DFT (PBEsol) gives tetragonal ordered Si₀.₅Ge₀.₅O₂ (I4̄m2) (remark: doubtful: it includes the strain energy of another functional's geometry) an energy of mixing ΔE_mix (reference states: SiO₂ and GeO₂, both in space group Fd3̄m) of 4.619 meV/atom.